Compound & Case & Functional & Remark & Energetically favored charge state for a Fermi energy at the top of the bixbyite In$_2$O$_3$ valence band [e] & q$_{stable}$ (E$_F$ = E$_{CBM}$ of bixbyite In$_2$O$_3$) [e] \\
\hline
amorphous Al$_2$O$_3$/bixbyite In$_2$O$_3$(001) heterostructure containing a near-interface Mg_In center with extra H & 3.8 Å into the bixbyite In2O3 from interface 1 & HISS & one site in one model; shallow levels aren't counted; the passivant doesn't stay bonded at the defect & 2 & 0.00 \\